Calculated properties

amorphous InGaZnO4 of low density (5.24 g/cm³), Zn atom (bonded to 4 O; 3.20 Å from the defect) at an O vacancy (charge +2; the missing O was bonded to 1 In, 1 Ga and 1 Zn; nearest metals In at 2.2 Å, Zn at 2.7 Å, Ga at 2.8 Å, Zn at 3.0 Å and Zn at 3.2 Å)
functional: r2SCAN meta-GGA
remark: such values missed their lab check; a learned potential made the glass
C_Q(⁶⁷Zn): 21.0 MHz
asymmetry ηQ of the quadrupole coupling tensor: 0.59